DFT results

Task: estimate the MACE-MPA-0 (machine-learned potential) result for the (10-10) surface of Sr2Zn6Ga3 (space group P-62m) (6.7 Å film).
Answer: surface energy σ 0.64 J/m2

Q: What does r²SCAN+rVV10 give for Mo_{Se} (site 1 of 2) in epsilon-InSe (1 of 16 replaced)?
A: The cell length a is 4.015 Å, the c-axis length is 16.36 Å, the ⟨d⟩ from the doped site to its 3 NNs is 2.853 Å and the ΔV/V (per-atom volumes) is -3.044 %.

Task: estimate the DFT (PBEsol) result for the (010) facet of SnNbTi2 (space group No. 63) (t_film = 9.6 Å).
Answer: surface energy σ 1.81 J/m2

Q: What does DFT (PBEsol) give for the (10-10) facet of Mg2Ge (space group No. 189) (t_film = 6.2 Å) (remark: doubtful)?
A: The DOS near EF (about ±0.2 eV) is 0.617 states/eV per atom.

Q: What does HSE06 hybrid DFT give for the (11-20) facet of SrLiP (space group No. 194) (t_film = 6.5 Å)?
A: The calculated direct gap Eg,dir is 1.124 eV.

Q: What does PBEsol+D3(BJ) give for the (100) facet of Cd4MgS5 (space group No. 119) (t_film = 8.2 Å)?
A: The E_vac − E_VBM is 6.02 eV.

Q: What does r²SCAN+D3(BJ) give for CuSiO3 (space group No. 51) (remark: not the ground state)?
A: The maximum spin magnetic moment on a single atom is 0.722 μB.

Task: estimate the r2SCAN meta-GGA result for SrLa2SnO6 (space group P21/c).
Answer: volume per atom 15.7 Å³ per atom

Task: estimate the DFT (PBEsol) result for Vac_{In}⁰ in In2TeS4 (space group No. 87) (28-atom cell, chemical potentials of the pure elements).
Answer: defect formation enthalpy ΔHf 3.58 eV

Task: estimate the rVV10 result for Au substituting for Pt in L11 PtCu (space group R-3m) (1 in 16).
Answer: DOS near EF (about ±0.4 eV) 0.540 states/eV per atom

Q: What does WC give for InAl2PdRh2Zr3 (space group No. 38)?
A: The DOS near EF (about ±0.4 eV) is 0.501 states/eV per atom.

Q: What does HSE12s give for a (001)-oriented film of In2Se (about 9 Å thick, with silver in place of the outermost indium)?
A: The calculated Eg is 0.00 eV.

Task: estimate the r2SCAN meta-GGA result for Ge substituting for Te in wurtzite CdTe (space group P63mc) (1 in 18).
Answer: cell length a 4.586 Å, c-axis length 7.656 Å, ⟨d⟩ from the doped site to its 4 NNs 2.646 Å and ΔV/V (per-atom volumes) -1.201 %

Q: What does MS1 give for IrTiZr (space group No. 12)?
A: The DOS near EF (about ±0.4 eV) is 0.728 states/eV per atom.

Task: estimate the DFT (PBEsol) result for a (100)-oriented film of Rh8Ru (slab thickness ca. 8 Å, Miller indices {110} in the underlying cubic lattice, Co substitution at the outermost Rh positions).
Answer: ⟨dNN⟩ 2.460 Å, separation of the outermost nuclei along the surface normal 6.187 Å and minimum distance d_min from a substitution site to any atom in the rest of the slab 2.429 Å

Task: estimate the BEEF-vdW result for a neutral Sn vacancy in CaIrSn (space group P31m) (27-atom cell).
Answer: DOS near EF (about ±0.4 eV) 0.473 states/eV per atom

Task: estimate the PET-OMat-S (machine-learned potential) result for the (11-20) facet of NbZr3N4 (space group No. 166) (t_film = 6.4 Å).
Answer: surface energy σ 2.22 J/m2

Task: estimate the DFT (PBEsol) result for Rh substituting for Ge in Gd2GeO5 (space group P21/c) (1 in 4).
Answer: cell length a 9.309 Å, cell length b 7.082 Å, c-axis length 6.685 Å, ⟨d⟩ from the doped site to its 4 NNs 1.926 Å and ΔV/V (per-atom volumes) -1.308 %

Q: What does r2SCAN meta-GGA give for Au6SrBa2 (space group No. 191)?
A: The cell length a is 8.326 Å, the c-axis length is 4.119 Å, the mass per unit volume is 10.37 g/cm^3, the ⟨dNN⟩ is 2.990 Å and the shortest interatomic distance is 2.757 Å.

Task: estimate the r²SCAN+D3(BJ) result for CdLiI3 (space group No. 12).
Answer: heat of formation -1.17 eV atom⁻¹

Task: estimate the HSE06 hybrid DFT result for the (001) surface of NaRuBi2O6 (space group P21/c) (16.0 Å film) (remark: not the ground state).
Answer: ⟨dNN⟩ 2.030 Å, height difference between the highest and lowest nuclei in the film 15.62 Å and shortest interatomic distance 1.797 Å

Task: estimate the r2SCAN meta-GGA result for Vac_{Nb}⁰ (next to 4 Nb and 4 W) in Mo2WNb3 (space group No. 65) (24-atom cell, chemical potentials of the pure elements).
Answer: defect formation enthalpy ΔHf 3.77 eV

Task: estimate the DFT (PBEsol) result for the (0001) facet of Ni2Fe2Mn (space group No. 166) (t_film = 8.0 Å).
Answer: net magnetic moment μ 1.83 μB per atom

Task: estimate the PET-MAD-S 1.6 (machine-learned potential) result for Vac_{Sc}⁰ (15-fold site) in Ru12Sc2P7 (space group No. 174) (42-atom cell, chemical potentials of the pure elements).
Answer: defect formation enthalpy ΔHf 4.92 eV

Q: What does optB88-vdW give for the (11-20) surface of BaMgCu2 (space group P63/mmc) (9.0 Å film)?
A: The work function φ is 3.08 eV.

Task: estimate the optB88-vdW result for Mg_{Ag} (next to 12 Ag) in Cu4Ag3 (space group No. 166) (16.7% Mg substitution).
Answer: DOS near EF (about ±0.4 eV) 0.287 states/eV per atom

Q: What does DFT-LDA give for Y_{Bi} in Bi2O2Se (space group No. 139) (1 of 10 replaced)?
A: The calculated widest band gap in the vicinity of the Fermi level is 0.754 eV and the calculated energy gap between occupied and unoccupied states is 0.754 eV.

Q: What does r2SCAN meta-GGA give for the (100) facet of Hf2Si (space group No. 140) (t_film = 13.0 Å)?
A: The ⟨dNN⟩ is 2.698 Å, the height difference between the highest and lowest nuclei in the film is 11.61 Å and the shortest interatomic distance is 2.584 Å.

Task: estimate the HSEsol result for an ultrathin sheet of Bi2Sc2Sb2Te9.
Answer: conduction band minimum below the vacuum level 4.14 eV

Q: What does AM05 give for Vac_{O}⁰ in CuBaO2 (space group No. 152) (36-atom cell, chemical potentials of the pure elements) (remark: doubtful: it includes the strain energy of another functional's geometry)?
A: The defect formation enthalpy ΔHf is 1.94 eV.

Q: What does r²SCAN+D3(BJ) give for the (11-20) facet of CuLi3Cl4 (space group No. 160) (t_film = 5.7 Å)?
A: The surface energy σ is 0.33 J/m2.

Task: estimate the DFT-LDA result for the (11-20) facet of Cu3Ir (space group No. 166) (t_film = 3.9 Å).
Answer: work function φ 4.69 eV